Calculated properties

## low-density amorphous InGaZnO4 (5.53 g/cm³), O atom (bonded to 1 In, 1 Ga and 1 Zn; 3.15 Å from the defect) at an O vacancy (charge 0; the missing O was bonded to 1 In, 1 Ga and 2 Zn; nearest metals Ga at 1.6 Å, Zn at 1.8 Å, In at 2.2 Å, Zn at 2.6 Å and Ga at 3.5 Å)
HSE06 on r2SCAN geometries results
remark: such values missed their lab check; a learned potential made the glass
C_Q (e²qQ/h) of ¹⁷O: 5.40 MHz

## reaction TiBr4* + Si* → TiBr3* + SiBr* on Si-terminated TiSi(210) (axes b < c < a)
rev-vdW-DF2 results
Ti-Br bond length in the transition state (breaking bond): 3.29 Å
length of the forming Br-Si bond in the transition state: 2.36 Å
magnitude of the TS imaginary frequency with the slab atoms held fixed: 57 cm⁻¹
transition-state net Bader charge of the adsorbate: -0.79 e
ZPE(TS) − ZPE(reactant state): 0.00 eV

## otherwise H-covered Si(001)-2×1, reaction NH3(g) → NH2* + H* (dissociative adsorption) at neighbouring atoms of two dimers in one row (bare Si and bare Si), 2.36 nm² cell
ωB97M-V//r2SCAN+rVV10 results
remark: not checked against measurements
reactant adsorption energy (negative if bound): -1.65 eV
reaction energy ΔE, separated reactants → product: -2.88 eV

## reaction Ru(PhEt)(chd)* → Ru(cyclo[CH2CHCHCHCHCH])(PhEt)* + H* on Ru(0001) precovered with 1.3 PhEt per nm², 1.59 nm² cell, PhEt: ethylbenzene, chd: 1,3-cyclohexadiene
rev-vdW-DF2 results
remark: this method missed its lab check on clean surfaces' barriers
reaction barrier measured from the adsorbed reactant: 0.72 eV
change in transition-state energy from the clean surface, with both energies relative to the gas: 0.23 eV